Computed values

crystal  case  functional  remark  result
Mo(110) with one threefold-site O atom per two top-layer Mo atoms (2×1 periodicity)  Cl atom (bonded to Ta; Cl-Ta 2.30 Å) of intact adsorbed TaCl5, coverage 0.89 × 10¹⁴ cm⁻²  r2SCAN ΔSCF on r2SCAN+rVV10 geometries  its lab check passed, but had no case like this; at best metastable, as a reacted form is lower; a charge-transfer final state, so the main line may lie higher  binding energy Eb of the chlorine 2p3/2 level with respect to the Fermi energy after calibration to one experimental line 198.74 eV
bare Co(0001)  Cl atom (bonded to 3 Co of the surface) of the adsorbed product of the step HfCl4 → HfCl3* + Cl*, coverage 1.19 per nm²  RPBE ΔSCF on r2SCAN+rVV10 geometries  its lab check passed, but had no case like this; the product may have lower forms  binding energy Eb of the chlorine 2p3/2 level with respect to the Fermi energy after calibration to one experimental line 198.66 eV
a-InGaZnO4 (6.9 OH/nm²)  Cl atom (in ClHSi; bonded to Si; accepting an H bond from O) of the adsorbed product of the step O-H* + O-SiHCl2* → (O)2SiHCl* + HCl (earlier: SiHCl3 binds at O-H and loses Cl as HCl), coverage 0.86 × 10¹⁴ cm⁻²  PBEsol ΔSCF on r2SCAN+rVV10 geometries  its lab check passed, but had no case like this; one small patch, and a learned potential made the glass; the surface is metastable, as it has a lower form; the product may have lower forms  EB(Cl 2p3/2) (adsorbate-free surface E_vac = 0, calibrated to one experimental line) 204.43 eV
F-terminated monoclinic HfO2(001) (7.6 bridging F/nm²)  Cl atom (bonded to Mo, and to Hf of the surface) of intact adsorbed MoO2Cl2, coverage 0.95 × 10¹⁴ cm⁻²  PBEsol ΔSCF on r2SCAN+rVV10 geometries  its lab check passed, but had no case like this; one of several forms of this termination; the surface is metastable, as it has a lower form; partly dissociated, with a bond stretched by over 18%  EB(Cl 2p3/2) (adsorbate-free surface E_vac = 0, calibrated to one experimental line) 204.43 eV
silanol-terminated SiO2 (α-cristobalite, (101) face) with 4.9 single ≡Si–OH sites per nm²  Cl atom (in Cl3H2HfO2Y; bonded to Hf; accepting an H bond from O; one of 3 alike) of the adsorbed product of the step Y-O-H* + HfCl4 → Y-O-HfCl3* + HCl (earlier: YCp3 binds at O-H and loses Cp as CpH, then H2O replaces the grafted group's Cp with OH, releasing CpH (twice)), coverage 0.61 × 10¹⁴ cm⁻²  HSE06 ΔSCF on r2SCAN+rVV10 geometries  its lab check passed, but had no case like this; one OH had gained or lost an atom beforehand, which the equation doesn't show; the product may have lower forms  EB(Cl 2p3/2) (adsorbate-free surface E_vac = 0, calibrated to one experimental line) 205.43 eV
bare Ru(0001)  Cl atom (in ClSi; bonded to Si) of reacted SiCl2 (split into ClSi (on Ru) and Cl (on Ru)), coverage 0.99 per nm²  r2SCAN ΔSCF on r2SCAN+rVV10 geometries  its lab check passed, but had no case like this; other products may be lower  binding energy Eb of the chlorine 2p3/2 level with respect to the Fermi energy after calibration to one experimental line 198.85 eV
a-Si3N4 with 4.3 NH2 sites and 4.3 NH sites per nm² of surface  Cl atom (bonded to 3 F, and to N of the surface) of intact adsorbed ClF3, coverage 0.86 × 10¹⁴ cm⁻²  HSE06 ΔSCF on r2SCAN+rVV10 geometries  its lab check passed, but had no case like this; one small patch, and a learned potential made the glass; the surface is metastable, as it has a lower form; at best metastable, as a reacted form is lower; less sure, as electrons probably drifted into a level that the hole pulls down  EB(Cl 2p3/2) (adsorbate-free surface E_vac = 0, calibrated to one experimental line) 207.68 eV
clean RuAl(110) slab  Cl atom (bonded to Al and 2 Ru of the surface) of reacted BCl3 (split into BCl2 (on Ru) and Cl (on Al and Ru)), coverage 1.00 × 10¹⁴ cm⁻²  r2SCAN ΔSCF on r2SCAN+rVV10 geometries  its lab check passed, but had no case like this; other products may be lower  binding energy Eb of the chlorine 2p3/2 level with respect to the Fermi energy after calibration to one experimental line 198.86 eV
bare CoSi2(111) slab whose topmost trilayer is Si–Co–Si  Cl atom (bonded to S; one of 2 alike) of intact adsorbed SOCl2, coverage 0.91 × 10¹⁴ cm⁻²  RPBE ΔSCF on r2SCAN+rVV10 geometries  its lab check passed, but had no case like this; at best metastable, as a reacted form is lower  binding energy Eb of the chlorine 2p3/2 level with respect to the Fermi energy after calibration to one experimental line 197.85 eV
adsorbate-free W(110)  Cl atom (in Cl2Ti; bonded to Ti, and to W of the surface; one of 2 alike) of reacted TiCl4 (split into Cl2Ti (on W) and 2 × Cl (on W)), coverage 0.88 × 10¹⁴ cm⁻²  RPBE ΔSCF on r2SCAN+rVV10 geometries  its lab check passed, but had no case like this; other products may be lower  binding energy Eb of the chlorine 2p3/2 level with respect to the Fermi energy after calibration to one experimental line 199.01 eV
bare InP(110)  Cl atom (bonded to Hf; one of 2 alike) of intact adsorbed HfCl4, coverage 0.68 per nm²  r2SCAN ΔSCF on r2SCAN+rVV10 geometries  its lab check passed, but had no case like this  EB(Cl 2p3/2) (adsorbate-free surface E_vac = 0, calibrated to one experimental line) 203.62 eV
bare h-La2O3(0001)  Cl atom (in Cl3Hf; bonded to Hf) of the adsorbed product of the step HfCl4 → HfCl3* + Cl*, coverage 0.83 × 10¹⁴ cm⁻²  r2SCAN ΔSCF on r2SCAN+rVV10 geometries  its lab check passed, but had no case like this; the product may have lower forms; a little less sure, as it converged slowly  EB(Cl 2p3/2) (adsorbate-free surface E_vac = 0, calibrated to one experimental line) 202.72 eV
Ir(111), with a quarter layer of O in fcc hollows (2×2)  Cl atom (in Cl3Si; bonded to Si; one of 2 alike) of reacted Si2Cl6 (split into Cl2Si (on Ir and O), Cl3OSi (with O from the slab, on Ir) and Cl (on Ir)), coverage 0.98 per nm²  RPBE ΔSCF on r2SCAN+rVV10 geometries  its lab check passed, but had no case like this; other products may be lower; a charge-transfer final state, so the main line may lie higher  binding energy Eb of the chlorine 2p3/2 level with respect to the Fermi energy after calibration to one experimental line 200.03 eV
Si(100)-(2×1), with one Cl on each dimer atom  surface Cl atom (bonded to C of the adsorbate; 0.7 Å below the adsorbate-free surface's top heavy atom) beside reacted 3-hexyne (turned into C6H10Cl (with Cl from the slab, on Si)), coverage 0.85 per nm²  r2SCAN ΔSCF on r2SCAN+rVV10 geometries  other products may be lower  EB(Cl 2p3/2) (adsorbate-free surface E_vac = 0, calibrated to one experimental line) 205.03 eV
gaseous germanium tetrachloride (GeCl4)  Cl atom (bonded to Ge; one of 4 alike), isolated gas-phase molecule  PBEsol ΔSCF on r2SCAN+rVV10 geometries  -  Cl 2p3/2 core-electron binding energy (CEBE) relative to vacuum after calibration to a single measured line 206.50 eV; ΔBE(Cl 2p3/2) vs. Cl bonded to H in HCl(g) -0.89 eV
adsorbate-free Al(111)  Cl atom (bonded to Al of the surface) of reacted SiH2Cl2 (split into ClH2Si (on Al) and Cl (on Al)), coverage 0.91 × 10¹⁴ cm⁻²  PBEsol ΔSCF on r2SCAN+rVV10 geometries  its lab check passed, but had no case like this; other products may be lower  binding energy Eb of the chlorine 2p3/2 level with respect to the Fermi energy after calibration to one experimental line 198.36 eV